First-principles data

## a-Sn$_{0.69}$Si$_{0.23}$In$_{0.08}$O$_{1.96}$
r2SCAN+rVV10 results
remark: a learned potential made the glass
density ρ: 5.479 g/cm3
elastic modulus: 91.7 GPa
average cation coordination number: 5.33
average bond length: 1.991 Å
formation energy E$_f$: -1.98 eV atom⁻¹

## a-In$_{0.64}$Zn$_{0.31}$Ga$_{0.05}$O$_{1.34}$
r2SCAN+rVV10 results
remark: a learned potential made the glass
density ρ: 6.539 g/cm3
elastic modulus: 101 GPa
average cation coordination number: 5.15
average bond length: 2.107 Å
formation energy E$_f$: -1.73 eV atom⁻¹

## a-Si–C–N–H (45 at.% Si, 18 at.% C, 21 at.% N and 16 at.% H, mass density 2.093 g cm⁻³)
DFT (r2SCAN) results
remark: a learned potential made the glass
static relative permittivity: 7.78

## amorphous Al29Hf28Y22Zr21 oxide
r2SCAN with HSE06's shift results
remark: a learned potential made the glass
computed optical band gap (Tauc): 5.49 eV
refractive index (633 nm): 2.005

## amorphous Sb34As13Se53
r2SCAN with HSE06's shift results
remark: a learned potential made the glass; this method failed a lab check: Tauc gap, between like materials
computed optical band gap (Tauc): 1.25 eV

## amorphous Ti65Ba35 oxide
r2SCAN with HSE06's shift results
remark: a learned potential made the glass
computed optical band gap (Tauc): 4.41 eV
refractive index (633 nm): 2.083

## a-Ge$_{30}$S$_{41}$Se$_{29}$
DFT (r2SCAN) results
remark: a learned potential made the glass
static relative permittivity: 6.50

## a-Ge$_{13}$Se$_{69}$Te$_{18}$
r2SCAN+rVV10 results
remark: a learned potential made the glass
density ρ: 4.557 g/cm3
elastic modulus: 13.7 GPa
average coordination number: 2.29
average bond length: 2.447 Å
formation energy E$_f$: -0.0239 eV atom⁻¹

## amorphous Al-Mg-Y-O-N (cation ratio Al:Mg:Y = 51:29:20, N/(N+O) = 0.23)
r2SCAN with HSE06's shift results
remark: a learned potential made the glass
computed optical band gap (Tauc): 4.31 eV
refractive index (633 nm): 1.854

## a-Ga$_{12}$Ge$_{20}$Te$_{68}$
r2SCAN+D3 results
remark: a learned potential made the glass
energy of formation: -0.0482 eV atom⁻¹

## amorphous Al60Bi40 oxide
r2SCAN+rVV10 results
remark: a learned potential made the glass
density ρ: 5.945 g/cm3
elastic modulus: 82.5 GPa
average cation coordination number: 4.76
average bond length: 2.023 Å
formation energy E$_f$: -2.46 eV atom⁻¹

## amorphous Al67Sc33 oxide
DFT (r2SCAN) results
remark: a learned potential made the glass
static relative permittivity: 11.7